First-principles data

Crystal	System	Theory	Remark	Isotropic part of the ⁸⁹Y hyperfine tensor [MHz]	Anisotropic ⁸⁹Y hyperfine parameter b (A∥ = a + 2b) [MHz]
cubic O3Y2	yttrium-site antimony (Sb_Y), charge -3, spin 1/2, on the Y site with 6 O at a mean 2.28 Å, about C2 symmetry, nucleus: Y with 6 O at 2.15 to 2.36 Å, 3.67 Å from the atom with the most spin, mean of 2 alike	DD-PBE0 on HSE06 geometries	this charge is never the stable one; the isotropic part lacks core polarization	-2.82	-0.83